DFT-r2SCAN run on TaW4N5 in P-6m2, neutral W monovacancy (VW) (site 2 of 2), 40-atom supercell finished: mean outward shift of the defect site's first shell of neighbours = 0.020 Å, largest shift of a host atom = 0.170 Å